Computed values

Task: estimate the DFT-r2SCAN result for WNiPt (Imm2, orthorhombic).
Answer: elastic constant C$_{44}$ 176 GPa, elastic constant C$_{55}$ 78.5 GPa and elastic constant C$_{66}$ 168 GPa